Computed values

1. SrPd4Al in P4/mmm, (103) surface: DFT (r2SCAN) γ_surf 1.05 J/m^2
2. V14Mo14O76Te in P1, No. 1: hybrid DFT (HSE06) calculated band gap 1.74 eV
3. Pt2NiGa in P4/mmm: DFT (r2SCAN) ρ 15.66 g/cm^3, energy relative to the most stable decomposition products -25 meV atom⁻¹, cohesion energy 5.18 eV/atom, N(E_F) 0.43 per eV per atom
4. K2BiCu4O8 in P2/c: DFT (r2SCAN) E_f -1.00 eV/atom
5. Mg3Hg4Cd8SnS16 in Pm: DD-RSH-CAM with spin-orbit coupling calculated band gap 1.34 eV
6. RbMg6AlGe3O13(OH)F in P-1, No. 2: DFT (r2SCAN) E_f -2.57 eV/atom
7. AgIn26As26I in R3m, No. 160: DFT-PBEsol E_f -0.18 eV/atom
8. Ba3Mo2O9 in P63/mmc, No. 194: r2SCAN+U, of the electrons alone, at long wavelengths birefringence 0.038, refr. index 1.944
9. Pt2Ga3 in P-3m1, (02-21) surface: DFT (r2SCAN) work function φ 4.39 eV
10. NbSi2 (niobium disilicide) in Ccce, No. 68, (312) face, slab: large: learned potential, on a structure that it relaxed and DFT didn't MLIP adsorption energy of F (MLIP-relaxed structure, no DFT relaxation) -1.46 eV
11. Ti2In2O in P-3m1, No. 164: r2SCAN+rVV10 average volume per atom 16.3 A^3/atom
12. LaZr4Ru3Sn in P4/nmm, No. 129: DFT-PBEsol bulk modulus B 113 GPa
13. Sc13N15 in P4/nmm, No. 129: DFT (r2SCAN) E_f -2.00 eV/atom
14. NaSr5Ca2MnMo7O32 in P2, No. 3: r2SCAN+rVV10 ρ 4.47 g/cm^3, energy relative to the most stable decomposition products 22 meV atom⁻¹, cohesion energy 5.80 eV/atom
15. Mn6Sn2B in P-62m, No. 189: a learned potential, on slabs that it relaxed and DFT didn't area-weighted surface energy of the Wulff shape (MLIP-relaxed slabs, no DFT relaxation) 1.43 J/m^2, area fraction of the dominant facet family in the Wulff shape (MLIP-relaxed slabs, no DFT relaxation) 36 %, Wulff shape flatness (MLIP-relaxed slabs, no DFT relaxation) 1, elongation of the equilibrium crystal shape from slabs relaxed with a machine-learned potential rather than DFT 1.13, Wulff particle sphericity Ψ (surface slabs relaxed by a machine-learning force field, not DFT) 0.96
16. Cs2TaNiAs2 in P-4m2, No. 115: r2SCAN+rVV10 ρ 5.41 g/cm^3, energy relative to the most stable decomposition products 93 meV atom⁻¹, cohesion energy 3.97 eV/atom, N(E_F) 0.63 per eV per atom
17. Y2CoIn in P4/mmm, No. 123: DFT (r2SCAN) average volume per atom 23.2 A^3/atom
18. CsSe3S3 in P-1, No. 2: r2SCAN+rVV10 E_f -0.33 eV/atom
19. TlRh15(BO3)16 in R-3, No. 148: B3LYP calculated band gap 3.26 eV
20. Ti6NiPd in F4132, No. 210: DFT (r2SCAN) E_f -0.26 eV/atom
21. MgCu2-type BaPd2(311) slab: DFT (r2SCAN) work function φ 2.79 eV
22. Ag2CdGeTe3Se in Cm, No. 8: r2SCAN+rVV10 E_f -0.20 eV/atom
23. LiGdGe30Te24Se8 in P1, No. 1: r2SCAN+rVV10 ρ 5.91 g/cm^3, cohesion energy 3.42 eV/atom
24. Hf3NiPt2 in C2/c, No. 15: DFT (r2SCAN) ρ 15.29 g/cm^3, energy relative to the most stable decomposition products 8 meV atom⁻¹, cohesion energy 6.82 eV/atom, N(E_F) 0.47 per eV per atom
25. La3Al5SiO14(02-21) slab in P3, No. 143: DFT (r2SCAN) γ_surf 1.28 J/m^2
26. CsRbCd2BrCl5 in Pmc21, No. 26: r2SCAN+rVV10 calculated band gap 2.48 eV
27. BaSrBiInO6 in Pc, No. 7: DFT (r2SCAN) net magnetic moment μ 0.00 μB/atom
28. Rb4Nb9O16 in Cm, No. 8: DFT (r2SCAN) net magnetic moment μ 0.00 μB/atom
29. Y7Ga16Sb in Amm2, (102) surface, another cut: DFT (r2SCAN) γ_surf 0.95 J/m^2
30. Ti29N30 in P3m1, No. 156, face: (0 1 15): DFT (r2SCAN) Wulff-averaged surface energy 0.74 J/m^2, area fraction of the dominant facet family in the Wulff shape 75 %, flatness of the equilibrium crystal shape 6.41, elongation of the equilibrium morphology 1, sphericity of the Wulff shape 0.53, formation energy of a 5 nm nanoparticle -1.785 eV/atom
31. LiYMgN2 in P3m1, No. 156: DFT (r2SCAN) E_f -1.22 eV/atom
32. Tl2CS3 (thallous thiocarbonate) in C2/c, No. 15, (010) face: r2SCAN+rVV10 γ_surf 0.30 J/m^2